Calculated properties

| compound | functional | remark | d_Hf–N of the adsorbed species [angstrom] | d_N–H of the adsorbed species [angstrom] |
|---|---|---|---|---|
| Hf(HBr)(NH)Br3 on the mixed hafnium/nitrogen-terminated HfN (100) surface | rev-vdW-DF2 | the program warned about an electronic state | 1.99 | 1.02 |